DFT results

Within PBE, Mg3CO (Cmme) (at 8 GPa) is found to have a distance from oxygen to the furthest atom in its first coordination sphere of 2.296 angstrom and a relative volume change of -8.708 %.

orthorhombic HfTi2VO8 (Pmmm, #47) (+1% uniaxial strain parallel to [001]) was studied in PBE, where its distance from oxygen to the furthest atom in its first coordination sphere equals 2.093 angstrom and its mean transverse strain ε_trans equals -0.130 %.

Within r2SCAN, monoclinic Sc2InAl3Mg3O12 (Cm, #8) (under biaxial strain of +0.5% in the (001) plane) is found to have a distance from oxygen to the furthest atom in its first coordination sphere of 2.190 angstrom and an out-of-plane strain normal to (001) of -0.435 %.

Within PBEsol, orthorhombic Li2TiO3 (Immm, #71) is found to have a distance from oxygen to the furthest atom in its first coordination sphere of 2.164 angstrom.